At the MACE-MPA-0 (machine-learned potential) level, KRuHf2O6 (C2/m) shows an arithmetic mean of the Voigt and Reuss shear moduli of 26.15 GPa, an aggregate Young's modulus Y (VRH) of 70.18 GPa, a polycrystalline Poisson's ratio ν (Hill average) of 0.342, a vL (polycrystal) of 4.069 km s⁻¹, an isotropic aggregate VS of 1.995 km s⁻¹ and a Debye temperature ΘD from the average sound velocity of 270.6 K.

At the PET-OMat-S (machine-learned potential) level, CdPbSeTe (P3m1, No. 156) shows an arithmetic mean of the Voigt and Reuss shear moduli of 3.23 GPa, an aggregate Young's modulus Y (VRH) of 9.36 GPa, a second-order elastic constant C11 of 39.22 GPa, a second-order elastic constant C12 of 26.92 GPa, a second-order elastic constant C13 of 29.13 GPa and a second-order elastic constant C33 of 37.05 GPa.

According to PET-OMat-S (machine-learned potential), NaAs (P2_12_12_1, No. 19) has an arithmetic mean of the Voigt and Reuss shear moduli of 7.80 GPa, an aggregate Young's modulus Y (VRH) of 20.98 GPa, a polycrystalline Poisson's ratio ν (Hill average) of 0.344, a vL (polycrystal) of 3.174 km s⁻¹, an isotropic aggregate VS of 1.547 km s⁻¹ and a Debye temperature ΘD from the average sound velocity of 177.1 K.

According to PET-OMAD-S (machine-learned potential), PtAgIr3 (R3m) has an arithmetic mean of the Voigt and Reuss shear moduli of 122.8 GPa, an aggregate Young's modulus Y (VRH) of 319.8 GPa, a second-order elastic constant C11 of 502.1 GPa, a second-order elastic constant C12 of 191.4 GPa, a second-order elastic constant C13 of 154.9 GPa and a second-order elastic constant C33 of 432.6 GPa.

At the DFT-PBE level, In3PAs2 (I-4m2, No. 119) (remark: doubtful) shows an arithmetic mean of the Voigt and Reuss shear moduli of 24.75 GPa, an aggregate Young's modulus Y (VRH) of 64.03 GPa, a second-order elastic constant C11 of 89.65 GPa, a second-order elastic constant C12 of 25.47 GPa, a second-order elastic constant C13 of 40.46 GPa and a second-order elastic constant C33 of 73.55 GPa.

At the WC level, AlGa2Sb3 (I-4m2, No. 119) shows an arithmetic mean of the Voigt and Reuss shear moduli of 30.57 GPa, an aggregate Young's modulus Y (VRH) of 76.90 GPa, a second-order elastic constant C11 of 99.02 GPa, a second-order elastic constant C12 of 21.13 GPa and a second-order elastic constant C13 of 38.58 GPa.

According to PET-OMAD-S (machine-learned potential), ReO3-type molybdic oxide (Pm-3m, No. 221) has an arithmetic mean of the Voigt and Reuss shear moduli of 115.2 GPa, an aggregate Young's modulus Y (VRH) of 293.4 GPa, a second-order elastic constant C11 of 559.6 GPa, a second-order elastic constant C12 of 45.06 GPa, a second-order elastic constant C44 of 62.63 GPa and a polycrystalline Poisson's ratio ν (Hill average) of 0.274.

According to PET-OMat-S (machine-learned potential), Hg8SSe4Te3 (P3m1, No. 156) has an arithmetic mean of the Voigt and Reuss shear moduli of 13.07 GPa, an aggregate Young's modulus Y (VRH) of 35.21 GPa, a second-order elastic constant C11 of 56.46 GPa, a second-order elastic constant C12 of 31.59 GPa, a second-order elastic constant C13 of 25.85 GPa and a second-order elastic constant C33 of 65.20 GPa.

According to GFN1-xTB (tight binding), elemental silicon-III has an arithmetic mean of the Voigt and Reuss shear moduli of 42.02 GPa, an aggregate Young's modulus Y (VRH) of 105.3 GPa, a total energy with respect to the C2/m structure of 77.65 meV per atom, a polycrystalline Poisson's ratio ν (Hill average) of 0.253, an empirically estimated Vickers hardness of 6.345 GPa and a vL (polycrystal) of 7.408 km s⁻¹. As measured, Si (Fd-3m) has a shear modulus of 64.1 GPa, a Young's modulus of 165 GPa, a Poisson's ratio of 0.23 (substrate, approximate) and a longitudinal speed of sound of 9.04 km/s. As measured, Si (cubic, Fd-3m) has a Knoop hardness of 1150 kgf/mm², or 11.28 GPa (298 K).

At the SevenNet-0 (machine-learned potential) level, BiCuCs2F6 (P4/mmm, No. 123) shows an arithmetic mean of the Voigt and Reuss shear moduli of 11.80 GPa, an aggregate Young's modulus Y (VRH) of 30.16 GPa, a second-order elastic constant C11 of 87.41 GPa, a second-order elastic constant C12 of 21.17 GPa, a second-order elastic constant C13 of 12.87 GPa and a second-order elastic constant C33 of 13.96 GPa.

At the MACE-MPA-0 (machine-learned potential) level, sodium trifluoromanganate (NaMnF3) (Pm-3m, No. 221) (remark: not the ground state) shows an arithmetic mean of the Voigt and Reuss shear moduli of 25.87 GPa, an aggregate Young's modulus Y (VRH) of 68.19 GPa, a second-order elastic constant C11 of 116.2 GPa, a second-order elastic constant C12 of 35.62 GPa, a second-order elastic constant C44 of 19.09 GPa and a polycrystalline Poisson's ratio ν (Hill average) of 0.318.

According to MACE-MPA-0 (machine-learned potential), half-Heusler NiTiGe (F-43m, No. 216) has an arithmetic mean of the Voigt and Reuss shear moduli of 66.22 GPa, an aggregate Young's modulus Y (VRH) of 171.4 GPa, a second-order elastic constant C11 of 211.5 GPa, a second-order elastic constant C12 of 102.6 GPa and a second-order elastic constant C44 of 75.49 GPa.

At the MACE-MPA-0 (machine-learned potential) level, BiPtDy (F-43m, No. 216) shows an arithmetic mean of the Voigt and Reuss shear moduli of 35.78 GPa, an aggregate Young's modulus Y (VRH) of 95.14 GPa, a second-order elastic constant C11 of 150.0 GPa, a second-order elastic constant C12 of 64.57 GPa, a second-order elastic constant C44 of 31.79 GPa and a polycrystalline Poisson's ratio ν (Hill average) of 0.330.

At the DFT-PBEsol level, wurtzite AlP (P63mc) shows an arithmetic mean of the Voigt and Reuss shear moduli of 44.05 GPa, an aggregate Young's modulus Y (VRH) of 113.1 GPa, a second-order elastic constant C11 of 152.0 GPa, a second-order elastic constant C12 of 61.28 GPa and a second-order elastic constant C13 of 45.94 GPa.

At the GFN1-xTB (tight binding) level, rocksalt indium(III) nitride (Fm-3m, No. 225) shows an arithmetic mean of the Voigt and Reuss shear moduli of 72.98 GPa, an aggregate Young's modulus Y (VRH) of 183.3 GPa, an E − EWZ of 124.8 meV per atom, a polycrystalline Poisson's ratio ν (Hill average) of 0.256, a vL (polycrystal) of 5.459 km s⁻¹ and an isotropic aggregate VS of 3.127 km s⁻¹.

According to DFT (LDA), Mg2AsI (R3m, No. 160) has an arithmetic mean of the Voigt and Reuss shear moduli of 9.31 GPa, an aggregate Young's modulus Y (VRH) of 25.02 GPa, a second-order elastic constant C11 of 59.65 GPa, a second-order elastic constant C12 of 32.48 GPa and a second-order elastic constant C13 of 11.29 GPa.